Relaxed structures from a DFT study of the ligand transfer F* + AlCl(CH3)2 → Cl* + AlF(CH3)2, which hands Cl to the added Zr atom (originally bonded to 6 F) on β-ZrF4(100) with one added ZrF4 unit

They can include metastable forms and reference structures, such as a clean host or a free molecule. Learned potentials proposed many of the starting structures, and made any amorphous part.

A slab (AlC2ClF132H6Zr33), relaxed in r2SCAN+rVV10 with the first 54 atoms held:
175
Lattice="12.5928 0 0 3.1541 12.1914 0 0 0 32.5" pbc="T T F"
F 8.293 0.229 6.013
F 3.203 1.425 6
F 3.574 6.325 6.014
F 11.076 7.521 6
F 10.513 4.226 6.604
F 6.764 6.041 6.618
F 5.794 10.322 6.604
F 14.638 12.137 6.618
F 1.495 4.386 6.896
F 9.369 10.482 6.896
F 5.878 0.895 7.079
F 13.751 6.991 7.079
F 4.005 3.724 7.285
F 11.879 9.819 7.285
Zr 4.113 1.719 7.613
Zr 2.83 5.574 7.57
Zr 11.987 7.815 7.613
Zr 10.704 11.67 7.57
F 10.845 2.102 8.087
F 6.126 8.197 8.088
F 8.74 5.354 8.188
F 4.021 11.45 8.188
F 11.486 5.972 8.32
F 6.767 12.068 8.32
F 4.787 5.819 8.4
F 12.66 11.915 8.4
Zr 11.532 0.152 8.48
Zr 10.416 4.125 8.471
Zr 6.812 6.248 8.48
Zr 5.697 10.221 8.471
F 7.436 0.999 9.049
F 2.662 2.151 9
F 2.717 7.094 9.049
F 10.536 8.247 9.001
F 0.376 1.393 9.327
F 5.309 2.244 9.284
F 8.855 3.015 9.265
F 12.305 3.808 9.312
F 6.688 4.335 9.289
F 8.249 7.488 9.327
F 13.182 8.34 9.285
F 4.135 9.111 9.265
F 7.586 9.904 9.312
F 14.561 10.431 9.289
F 2.225 4.56 9.396
F 10.1 10.656 9.396
F 10.72 0.757 10.428
Zr 7.088 2.545 10.386
Zr 1.327 2.974 10.4
F 10.132 5.055 10.414
F 6.001 6.853 10.428
Zr 2.369 8.641 10.386
Zr 9.201 9.069 10.4
F 5.413 11.15 10.414
F 14.082 7.047 11.44
F 9.71 7.298 11.447
F 10.997 9.432 11.448
F 6.191 0.982 11.461
F 1.838 1.193 11.456
F 8.64 1.624 11.48
F 3.1 3.357 11.482
F 5.614 3.493 11.547
F 8.035 4.029 11.467
F 3.924 7.742 11.511
F 3.317 10.143 11.476
F 8.673 10.747 11.524
F 12.289 2.455 11.564
F 13.408 4.633 11.572
F 7.552 8.56 11.553
F 13.512 9.582 11.559
Zr 9.383 5.387 12.331
F 7.492 6.174 12.306
F 12.225 0.097 12.364
Zr 10.607 1.468 12.364
F 10.301 3.485 12.364
Zr 5.89 7.557 12.366
F 5.579 9.591 12.414
Zr 4.67 11.485 12.353
F 5.086 5.701 12.807
F 11.391 5.681 12.773
F 6.676 11.802 12.772
F 12.999 11.781 12.764
F 10.588 11.313 13.021
F 12.463 7.887 13.137
Zr 12.165 9.924 13.136
F 4.615 1.793 13.211
Zr 4.299 3.807 13.169
F 2.686 5.184 13.191
Zr 13.391 5.997 13.182
Zr 8.694 12.086 13.169
F 9.377 6.749 13.936
F 2.204 7.405 13.909
F 1.496 0.61 13.991
F 6.908 1.229 14.042
F 9.291 1.8 13.959
F 2.588 2.814 13.952
F 6.265 3.644 14.026
F 8.657 4.345 14.01
F 4.627 7.937 14.046
F 7.121 7.892 14.028
F 10.515 8.998 13.964
F 8.371 10.158 13.98
F 11.812 1.868 14.08
F 13.056 4.088 14.097
F 14.015 9.735 14.132
F 3.893 10.399 14.077
F 4.897 0.178 15.143
Zr 0.979 2.305 15.136
Zr 7.841 2.761 15.139
F 4.171 4.44 15.124
F 12.743 6.354 15.131
Zr 8.864 8.4 15.096
Zr 3.078 8.794 15.138
F 11.938 10.854 15.072
F 10.623 7.597 16.019
F 9.636 3.157 16.091
F 3.537 6.919 16.114
F 8.263 0.96 16.234
F 2.677 1.43 16.187
F 6.071 2.308 16.247
F 7.287 9.199 16.164
F 9.708 9.999 16.206
F 0.246 0.68 16.255
F 1.926 3.8 16.253
F 8.223 6.885 16.347
F 14.043 8.206 16.257
F 7.471 4.337 16.444
F 15.066 10.42 16.412
F 12.167 3.065 16.49
F 4.653 9.174 16.501
Zr 11.181 11.2 16.987
Zr 4.543 1.185 17.056
Zr 3.358 5.099 17.059
Zr 12.372 7.228 17.119
F 12.125 9.358 17.083
F 5.408 5.471 17.163
F 6.833 11.479 17.244
F 11.499 5.409 17.333
F 14.037 5.917 17.323
F 6.285 0.047 17.417
F 4.054 3.175 17.49
F 13.101 11.752 17.587
Zr 6.16 9.678 17.923
Zr 15.174 11.797 17.903
Zr 10.69 3.455 17.965
Zr 7.321 5.807 17.978
F 6.192 7.614 18.024
F 4.495 11.16 18.099
F 9.186 4.886 18.208
F 11.744 1.501 18.446
F 9.295 2.286 18.557
F 10.89 7.663 18.553
F 8.12 9.522 18.568
F 13.38 7.737 18.849
F 10.622 10.466 18.752
F 4.391 1.087 18.927
F 3.426 5.4 18.917
F 8.379 7.12 19.146
F 6.698 4.802 19.433
F 11.573 3.894 19.568
F 14.834 10.971 19.552
F 5.738 9.594 19.751
Zr 9.651 8.733 19.958
H 3.334 8.472 20.138
Al 13.55 7.703 20.681
H 13.379 5.176 21.022
Cl 11.985 9.341 21.012
F 8.935 10.129 20.999
H 11.764 5.874 21.097
C 2.749 8.346 21.053
F 9.615 7.47 21.349
C 12.81 6.05 21.35
H 2.781 9.303 21.576
H 3.285 7.617 21.667
H 12.867 6.067 22.444

A slab (AlC2ClF132H6Zr33), relaxed in r2SCAN+rVV10 with the first 54 atoms held:
175
Lattice="12.5928 0 0 3.1541 12.1914 0 0 0 32.5" pbc="T T F"
F 8.293 0.229 6.013
F 3.203 1.425 6
F 3.574 6.325 6.014
F 11.076 7.521 6
F 10.513 4.226 6.604
F 6.764 6.041 6.618
F 5.794 10.322 6.604
F 14.638 12.137 6.617
F 1.495 4.386 6.896
F 9.369 10.482 6.896
F 5.878 0.895 7.079
F 13.751 6.991 7.079
F 4.005 3.724 7.285
F 11.879 9.819 7.285
Zr 4.113 1.719 7.613
Zr 2.83 5.574 7.57
Zr 11.987 7.815 7.613
Zr 10.704 11.67 7.57
F 10.845 2.102 8.087
F 6.126 8.197 8.088
F 8.74 5.354 8.188
F 4.021 11.45 8.188
F 11.486 5.972 8.32
F 6.767 12.068 8.32
F 4.787 5.819 8.4
F 12.66 11.915 8.4
Zr 11.532 0.152 8.48
Zr 10.416 4.125 8.471
Zr 6.812 6.248 8.48
Zr 5.697 10.221 8.471
F 7.436 0.999 9.049
F 2.662 2.151 9
F 2.717 7.094 9.049
F 10.536 8.247 9.001
F 0.376 1.393 9.327
F 5.309 2.244 9.284
F 8.855 3.015 9.265
F 12.305 3.808 9.312
F 6.688 4.335 9.289
F 8.249 7.488 9.327
F 13.182 8.34 9.285
F 4.135 9.111 9.265
F 7.586 9.904 9.312
F 14.561 10.431 9.289
F 2.225 4.56 9.396
F 10.1 10.656 9.396
F 10.72 0.757 10.428
Zr 7.088 2.545 10.386
Zr 1.327 2.974 10.4
F 10.132 5.055 10.414
F 6.001 6.853 10.428
Zr 2.369 8.641 10.386
Zr 9.201 9.069 10.4
F 5.413 11.15 10.414
F 14.064 7.054 11.43
F 9.708 7.298 11.448
F 11.016 9.424 11.418
F 6.191 0.981 11.457
F 1.843 1.196 11.456
F 8.639 1.626 11.485
F 3.098 3.366 11.493
F 5.616 3.498 11.548
F 8.035 4.031 11.467
F 3.926 7.74 11.509
F 3.321 10.14 11.475
F 8.667 10.733 11.538
F 12.288 2.458 11.564
F 13.414 4.635 11.562
F 7.55 8.555 11.555
F 13.518 9.58 11.571
F 12.231 0.1 12.35
Zr 9.382 5.385 12.331
F 7.487 6.172 12.316
Zr 10.61 1.468 12.363
F 10.299 3.483 12.365
Zr 5.891 7.559 12.371
F 5.584 9.597 12.419
Zr 4.672 11.487 12.351
F 5.086 5.702 12.816
F 11.39 5.68 12.773
F 6.678 11.811 12.771
F 13.008 11.782 12.772
F 10.596 11.335 12.958
Zr 12.151 9.928 13.12
F 4.631 1.794 13.199
Zr 4.303 3.807 13.174
F 2.684 5.184 13.224
Zr 13.392 5.996 13.179
F 12.444 7.892 13.174
Zr 8.697 12.089 13.172
F 2.214 7.455 13.837
F 9.365 6.74 13.931
F 10.454 9.035 13.888
F 1.496 0.61 13.993
F 9.29 1.798 13.968
F 2.615 2.799 13.97
F 6.277 3.622 14.032
F 13.052 4.036 14.047
F 8.665 4.336 14.017
F 4.636 7.949 14.044
F 7.131 7.904 14.04
F 8.361 10.2 14.034
F 6.916 1.203 14.075
F 11.8 1.85 14.081
F 3.87 10.405 14.067
F 13.972 9.761 14.162
Zr 0.975 2.311 15.13
Zr 7.853 2.754 15.148
F 4.195 4.43 15.131
F 12.85 6.28 15.116
Zr 8.887 8.395 15.099
Zr 3.053 8.796 15.114
F 11.861 10.891 15.054
F 4.883 0.216 15.153
F 10.702 7.622 15.879
F 9.632 3.153 16.124
F 3.531 6.911 16.067
F 0.198 0.695 16.234
F 2.654 1.428 16.219
F 1.926 3.813 16.23
F 14.052 8.195 16.242
F 7.313 9.176 16.215
F 8.281 0.954 16.265
F 6.104 2.294 16.286
F 9.71 9.965 16.26
F 7.471 4.356 16.43
F 8.309 6.891 16.395
F 15.057 10.42 16.427
F 12.173 3.089 16.493
F 4.64 9.16 16.475
Zr 3.355 5.11 17.05
F 12.158 9.405 17.032
Zr 11.189 11.193 16.989
Zr 4.541 1.189 17.053
F 5.422 5.508 17.142
Zr 12.381 7.249 17.153
F 6.84 11.479 17.228
F 11.468 5.433 17.338
F 6.292 0.01 17.45
F 14.073 5.924 17.356
F 4.06 3.17 17.471
F 13.088 11.76 17.652
Zr 6.084 9.7 17.888
Zr 15.165 11.82 17.897
Zr 10.717 3.484 17.986
Zr 7.319 5.803 17.964
F 6.263 7.631 18.03
F 4.512 11.236 18.006
F 9.173 4.881 18.225
F 10.604 7.8 18.338
F 11.773 1.529 18.46
F 9.337 2.308 18.607
F 7.986 9.667 18.711
F 13.079 7.697 18.847
F 10.676 10.374 18.8
F 4.408 1.077 18.931
F 3.497 5.355 18.906
F 8.41 7.088 19.226
F 6.7 4.802 19.424
F 11.581 3.971 19.59
F 14.951 10.983 19.561
F 5.457 9.52 19.652
Zr 9.579 8.756 19.839
F 9.383 10.544 20.926
F 10.92 8.201 21.021
H 3.74 0.044 21.106
Cl 7.863 8.336 21.723
H 5.832 11.021 21.812
C 6.727 11.621 21.995
Al 8.283 10.528 22.375
H 3.347 0.116 22.815
H 10.212 9.796 23.88
C 9.377 10.495 23.97
H 9.797 11.48 24.196
H 8.795 10.195 24.845

A slab (AlC2ClF132H6Zr33), relaxed in r2SCAN+rVV10 with the first 54 atoms held:
175
Lattice="12.5928 0 0 3.1541 12.1914 0 0 0 32.5" pbc="T T F"
F 8.293 0.229 6.013
F 3.203 1.425 6
F 3.574 6.325 6.014
F 11.076 7.521 6
F 10.513 4.226 6.604
F 6.764 6.041 6.618
F 5.794 10.322 6.604
F 14.638 12.137 6.618
F 1.495 4.386 6.896
F 9.369 10.482 6.896
F 5.878 0.895 7.079
F 13.751 6.991 7.079
F 4.005 3.724 7.285
F 11.879 9.819 7.285
Zr 4.113 1.719 7.613
Zr 2.83 5.574 7.57
Zr 11.987 7.815 7.613
Zr 10.704 11.67 7.57
F 10.845 2.102 8.087
F 6.126 8.197 8.088
F 8.74 5.354 8.188
F 4.021 11.45 8.188
F 11.486 5.972 8.32
F 6.767 12.068 8.32
F 4.787 5.819 8.4
F 12.66 11.915 8.4
Zr 11.532 0.152 8.48
Zr 10.416 4.125 8.471
Zr 6.812 6.248 8.48
Zr 5.697 10.221 8.471
F 7.436 0.999 9.049
F 2.662 2.151 9
F 2.717 7.094 9.049
F 10.536 8.247 9.001
F 0.376 1.393 9.327
F 5.309 2.244 9.284
F 8.855 3.015 9.265
F 12.305 3.808 9.312
F 6.688 4.335 9.289
F 8.249 7.488 9.327
F 13.182 8.34 9.285
F 4.135 9.111 9.265
F 7.586 9.904 9.312
F 14.561 10.431 9.289
F 2.225 4.56 9.396
F 10.1 10.656 9.396
F 10.72 0.757 10.428
Zr 7.088 2.545 10.386
Zr 1.327 2.974 10.4
F 10.132 5.055 10.414
F 6.001 6.853 10.428
Zr 2.369 8.641 10.386
Zr 9.201 9.069 10.4
F 5.413 11.15 10.414
F 14.083 7.047 11.44
F 9.711 7.299 11.447
F 10.997 9.434 11.447
F 6.191 0.982 11.461
F 1.838 1.192 11.457
F 8.64 1.624 11.48
F 3.1 3.357 11.481
F 5.614 3.493 11.546
F 8.035 4.029 11.467
F 3.924 7.742 11.511
F 3.318 10.142 11.476
F 8.673 10.748 11.525
F 12.289 2.455 11.564
F 13.407 4.633 11.572
F 7.552 8.56 11.554
F 13.512 9.582 11.56
Zr 9.382 5.387 12.331
F 7.493 6.175 12.305
F 12.225 0.097 12.364
Zr 10.608 1.468 12.364
F 10.301 3.485 12.363
Zr 5.889 7.557 12.366
F 5.58 9.591 12.415
Zr 4.67 11.484 12.353
F 5.087 5.701 12.807
F 11.39 5.681 12.773
F 6.676 11.803 12.772
F 12.999 11.78 12.765
F 10.587 11.313 13.023
F 12.463 7.887 13.135
Zr 12.165 9.923 13.136
F 4.615 1.793 13.213
Zr 4.299 3.807 13.168
F 2.687 5.184 13.188
Zr 13.392 5.997 13.181
Zr 8.694 12.086 13.171
F 9.375 6.749 13.936
F 2.203 7.404 13.913
F 1.497 0.609 13.991
F 6.909 1.23 14.04
F 9.293 1.799 13.96
F 2.587 2.814 13.95
F 6.265 3.645 14.026
F 8.658 4.344 14.009
F 4.625 7.937 14.046
F 7.118 7.889 14.03
F 10.513 8.998 13.961
F 8.368 10.157 13.979
F 11.814 1.868 14.08
F 13.058 4.09 14.098
F 14.014 9.734 14.135
F 3.891 10.399 14.078
F 4.901 0.177 15.146
Zr 0.981 2.304 15.137
Zr 7.841 2.76 15.139
F 4.17 4.441 15.124
F 12.738 6.357 15.127
Zr 8.862 8.401 15.095
Zr 3.078 8.795 15.14
F 11.938 10.851 15.074
F 10.622 7.6 16.013
F 9.634 3.155 16.093
F 3.539 6.92 16.116
F 8.263 0.957 16.233
F 2.682 1.429 16.184
F 6.073 2.308 16.248
F 7.286 9.201 16.162
F 9.709 10 16.205
F 0.249 0.68 16.259
F 1.928 3.794 16.255
F 14.044 8.206 16.261
F 7.471 4.343 16.435
F 8.223 6.89 16.352
F 15.066 10.419 16.418
F 12.167 3.065 16.487
F 4.654 9.174 16.501
Zr 11.181 11.198 16.989
Zr 4.545 1.186 17.059
Zr 3.356 5.099 17.059
Zr 12.368 7.226 17.113
F 12.126 9.356 17.087
F 5.405 5.472 17.166
F 6.833 11.481 17.249
F 11.494 5.408 17.321
F 14.035 5.913 17.311
F 6.287 0.047 17.42
F 4.055 3.176 17.491
F 13.101 11.751 17.59
Zr 6.162 9.677 17.924
Zr 15.174 11.8 17.906
Zr 10.691 3.457 17.964
Zr 7.319 5.805 17.978
F 6.191 7.614 18.03
F 4.492 11.155 18.101
F 9.187 4.889 18.204
F 11.745 1.506 18.445
F 10.877 7.659 18.544
F 9.298 2.29 18.563
F 8.123 9.514 18.563
F 10.62 10.463 18.752
F 4.393 1.09 18.93
F 3.419 5.4 18.916
F 13.364 7.707 18.853
F 8.369 7.112 19.159
F 6.704 4.772 19.417
F 11.581 3.908 19.561
F 14.834 11 19.568
F 5.749 9.605 19.755
Zr 9.65 8.725 19.957
H 3.286 8.554 20.067
Al 13.554 7.693 20.683
C 2.76 8.344 21.003
Cl 11.991 9.334 21.004
F 8.935 10.12 20.999
H 13.391 5.172 21.065
H 11.776 5.871 21.139
F 9.624 7.463 21.349
C 12.823 6.05 21.385
H 3.345 7.583 21.527
H 2.808 9.26 21.595
H 12.884 6.083 22.478

A slab (ClF131Zr33), relaxed in r2SCAN+rVV10 with the first 54 atoms held:
165
Lattice="12.5928 0 0 3.1541 12.1914 0 0 0 32.5" pbc="T T F"
F 8.293 0.229 6.013
F 3.203 1.425 6
F 3.574 6.325 6.014
F 11.076 7.521 6
F 10.513 4.226 6.604
F 6.764 6.041 6.618
F 5.794 10.322 6.604
F 14.638 12.137 6.618
F 1.495 4.386 6.896
F 9.369 10.482 6.896
F 5.878 0.895 7.079
F 13.751 6.991 7.079
F 4.005 3.724 7.285
F 11.879 9.819 7.285
Zr 4.113 1.719 7.613
Zr 2.83 5.574 7.57
Zr 11.987 7.815 7.613
Zr 10.704 11.67 7.57
F 10.845 2.102 8.087
F 6.126 8.197 8.088
F 8.74 5.354 8.188
F 4.021 11.45 8.188
F 11.486 5.972 8.32
F 6.767 12.068 8.32
F 4.787 5.819 8.4
F 12.66 11.915 8.4
Zr 11.532 0.152 8.48
Zr 10.416 4.125 8.471
Zr 6.812 6.248 8.48
Zr 5.697 10.221 8.471
F 7.436 0.999 9.049
F 2.662 2.151 9
F 2.717 7.094 9.049
F 10.536 8.247 9.001
F 0.376 1.393 9.327
F 5.309 2.244 9.284
F 8.855 3.015 9.265
F 12.305 3.808 9.312
F 6.688 4.335 9.289
F 8.249 7.488 9.327
F 13.182 8.34 9.285
F 4.135 9.111 9.265
F 7.586 9.904 9.312
F 14.561 10.431 9.289
F 2.225 4.56 9.396
F 10.1 10.656 9.396
F 10.72 0.757 10.428
Zr 7.088 2.545 10.386
Zr 1.327 2.974 10.4
F 10.132 5.055 10.414
F 6.001 6.853 10.428
Zr 2.369 8.641 10.386
Zr 9.201 9.069 10.4
F 5.413 11.15 10.414
F 6.182 0.941 11.395
F 1.841 1.187 11.442
F 14.023 7.05 11.42
F 11.023 9.477 11.407
F 8.635 1.631 11.499
F 3.081 3.351 11.498
F 8.043 4.036 11.464
F 13.364 4.648 11.527
F 9.712 7.295 11.467
F 3.904 7.724 11.508
F 7.555 8.55 11.547
F 3.317 10.137 11.479
F 12.294 2.443 11.566
F 5.64 3.486 11.578
F 13.508 9.546 11.566
F 8.699 10.715 11.576
Zr 9.378 5.38 12.35
F 7.485 6.165 12.325
Zr 4.673 11.489 12.345
F 12.22 0.08 12.368
Zr 10.609 1.456 12.372
F 10.311 3.481 12.366
Zr 5.889 7.554 12.355
F 5.571 9.573 12.374
F 5.081 5.699 12.775
F 11.378 5.694 12.814
F 6.675 11.778 12.765
F 12.972 11.773 12.769
F 4.555 1.797 13.095
F 2.676 5.177 13.109
Zr 13.398 5.983 13.135
F 10.584 11.358 13.139
Zr 8.687 12.129 13.149
Zr 4.296 3.824 13.189
Zr 12.138 9.911 13.152
F 12.451 7.888 13.274
F 10.301 8.976 13.697
F 6.879 1.402 13.842
F 2.228 7.394 13.828
F 1.525 0.666 13.957
F 9.332 1.789 14.009
F 13.083 4.022 14.003
F 8.658 4.25 14.021
F 9.308 6.675 14.003
F 4.64 7.898 14.04
F 7.128 7.934 14.014
F 14.124 9.787 14.014
F 11.823 1.844 14.068
F 2.662 2.852 14.077
F 8.327 10.292 14.101
F 3.986 10.414 14.079
F 6.159 3.677 14.15
F 4.917 0.354 15.123
Zr 0.975 2.318 15.14
Zr 7.82 2.694 15.144
F 4.072 4.604 15.116
F 12.918 6.197 15.136
Zr 8.86 8.468 15.062
Zr 3.067 8.799 15.052
F 11.92 10.447 15.113
F 10.833 7.697 15.712
F 8.036 0.697 15.948
F 13.884 8.269 16.059
F 7.255 9.223 16.139
F 0.269 0.657 16.193
F 2.646 1.495 16.25
F 3.392 6.97 16.167
F 1.8 3.937 16.33
F 7.49 4.454 16.306
F 9.747 9.844 16.337
F 6.171 2.307 16.4
F 9.437 2.846 16.408
F 12.083 3.022 16.404
F 4.697 9.096 16.421
F 15.198 10.297 16.394
F 8.441 7.034 16.5
F 13.312 11.811 16.82
Zr 12.323 7.228 16.947
F 11.438 5.399 17.032
Zr 4.549 1.182 17.088
Zr 3.308 5.133 17.08
F 5.368 5.484 17.134
Zr 11.239 11.194 17.164
F 6.755 11.509 17.231
F 4.054 3.211 17.408
F 12.251 9.343 17.436
F 9.334 12.108 17.45
F 13.965 6.194 17.616
Zr 15.087 11.806 17.777
Zr 7.313 5.79 17.879
Zr 6.068 9.683 17.858
Zr 10.761 3.546 18.016
F 6.265 7.584 17.962
F 9.227 4.982 18.086
F 4.411 11.157 18.082
F 11.643 1.5 18.386
F 10.908 7.489 18.401
F 7.972 9.499 18.584
F 8.587 0.051 18.65
F 3.439 5.344 18.939
F 10.426 10.136 18.923
F 4.332 1.133 18.954
F 9.559 2.729 19.221
F 12.079 4.12 19.247
F 6.763 4.72 19.312
F 8.354 6.993 19.334
F 14.475 10.81 19.255
F 5.493 9.43 19.635
Zr 9.537 8.586 19.836
F 8.517 9.39 21.186
Cl 11.11 7.745 21.363

A slab (AlC2ClF132H6Zr33), relaxed in r2SCAN+rVV10 with the first 54 atoms held:
175
Lattice="12.5928 0 0 3.1541 12.1914 0 0 0 32.5" pbc="T T F"
F 8.293 0.229 6.013
F 3.203 1.425 6
F 3.574 6.325 6.014
F 11.076 7.521 6
F 10.513 4.226 6.604
F 6.764 6.041 6.618
F 5.794 10.322 6.604
F 14.638 12.137 6.618
F 1.495 4.386 6.896
F 9.369 10.482 6.896
F 5.878 0.895 7.079
F 13.751 6.991 7.079
F 4.005 3.724 7.285
F 11.879 9.819 7.285
Zr 4.113 1.719 7.613
Zr 2.83 5.574 7.57
Zr 11.987 7.815 7.613
Zr 10.704 11.67 7.57
F 10.845 2.102 8.087
F 6.126 8.197 8.088
F 8.74 5.354 8.188
F 4.021 11.45 8.188
F 11.486 5.972 8.32
F 6.767 12.068 8.32
F 4.787 5.819 8.4
F 12.66 11.915 8.4
Zr 11.532 0.152 8.48
Zr 10.416 4.125 8.471
Zr 6.812 6.248 8.48
Zr 5.697 10.221 8.471
F 7.436 0.999 9.049
F 2.662 2.151 9
F 2.717 7.094 9.049
F 10.536 8.247 9.001
F 0.376 1.393 9.327
F 5.309 2.244 9.284
F 8.855 3.015 9.265
F 12.305 3.808 9.312
F 6.688 4.335 9.289
F 8.249 7.488 9.327
F 13.182 8.34 9.285
F 4.135 9.111 9.265
F 7.586 9.904 9.312
F 14.561 10.431 9.289
F 2.225 4.56 9.396
F 10.1 10.656 9.396
F 10.72 0.757 10.428
Zr 7.088 2.545 10.386
Zr 1.327 2.974 10.4
F 10.132 5.055 10.414
F 6.001 6.853 10.428
Zr 2.369 8.641 10.386
Zr 9.201 9.069 10.4
F 5.413 11.15 10.414
F 14.082 7.047 11.44
F 9.71 7.298 11.447
F 10.997 9.432 11.449
F 6.191 0.982 11.461
F 1.838 1.193 11.456
F 8.64 1.624 11.48
F 3.1 3.357 11.482
F 5.614 3.493 11.547
F 8.035 4.029 11.467
F 3.924 7.742 11.511
F 3.317 10.143 11.476
F 8.672 10.747 11.524
F 12.289 2.455 11.564
F 13.408 4.633 11.572
F 7.552 8.56 11.553
F 13.511 9.581 11.559
Zr 9.383 5.387 12.331
F 7.493 6.174 12.306
F 12.225 0.097 12.364
Zr 10.607 1.468 12.364
F 10.301 3.485 12.363
Zr 5.89 7.557 12.366
F 5.579 9.591 12.414
Zr 4.67 11.485 12.353
F 5.086 5.701 12.807
F 11.391 5.681 12.773
F 6.676 11.802 12.772
F 12.999 11.781 12.764
F 10.588 11.313 13.021
F 12.463 7.887 13.137
Zr 12.165 9.924 13.136
F 4.615 1.793 13.211
Zr 4.299 3.807 13.169
F 2.686 5.184 13.191
Zr 13.391 5.997 13.183
Zr 8.694 12.086 13.169
F 9.377 6.749 13.936
F 2.204 7.405 13.909
F 1.496 0.61 13.991
F 6.908 1.229 14.042
F 9.291 1.8 13.959
F 2.588 2.814 13.952
F 6.265 3.644 14.026
F 8.657 4.345 14.01
F 4.627 7.937 14.046
F 7.121 7.892 14.028
F 10.515 8.997 13.965
F 8.371 10.158 13.98
F 11.812 1.868 14.08
F 13.056 4.088 14.097
F 14.015 9.735 14.132
F 3.893 10.399 14.077
F 4.897 0.177 15.144
Zr 0.979 2.305 15.136
Zr 7.841 2.761 15.139
F 4.171 4.439 15.124
F 12.743 6.354 15.131
Zr 8.864 8.4 15.096
Zr 3.078 8.794 15.138
F 11.938 10.854 15.072
F 10.623 7.597 16.019
F 9.636 3.157 16.091
F 3.536 6.918 16.113
F 8.263 0.96 16.234
F 2.677 1.43 16.187
F 6.071 2.307 16.247
F 7.287 9.199 16.164
F 9.708 9.999 16.206
F 0.246 0.68 16.255
F 1.927 3.799 16.253
F 8.222 6.885 16.347
F 14.044 8.206 16.257
F 7.471 4.337 16.444
F 15.066 10.42 16.412
F 12.168 3.065 16.49
F 4.653 9.174 16.501
Zr 11.181 11.2 16.987
Zr 4.543 1.185 17.056
Zr 3.358 5.099 17.059
Zr 12.372 7.228 17.119
F 12.125 9.358 17.083
F 5.408 5.471 17.162
F 6.834 11.479 17.244
F 11.498 5.409 17.333
F 14.037 5.916 17.323
F 6.285 0.047 17.417
F 4.054 3.175 17.491
F 13.101 11.751 17.587
Zr 6.16 9.678 17.923
Zr 15.174 11.796 17.903
Zr 10.69 3.455 17.965
Zr 7.321 5.807 17.979
F 6.192 7.614 18.025
F 4.495 11.161 18.098
F 9.186 4.886 18.209
F 11.744 1.5 18.446
F 9.295 2.285 18.557
F 10.89 7.663 18.554
F 8.12 9.521 18.569
F 13.38 7.737 18.848
F 10.623 10.466 18.752
F 4.391 1.088 18.927
F 3.426 5.401 18.916
F 8.379 7.12 19.147
F 6.697 4.802 19.433
F 11.573 3.893 19.568
F 14.834 10.968 19.551
F 5.737 9.595 19.751
Zr 9.651 8.733 19.959
H 3.34 8.454 20.14
Al 13.55 7.702 20.68
H 13.38 5.175 21.02
Cl 11.985 9.34 21.013
F 8.936 10.129 20.998
H 11.764 5.873 21.094
C 2.749 8.343 21.055
C 12.81 6.049 21.348
F 9.615 7.471 21.35
H 2.783 9.307 21.564
H 3.279 7.62 21.681
H 12.866 6.065 22.442
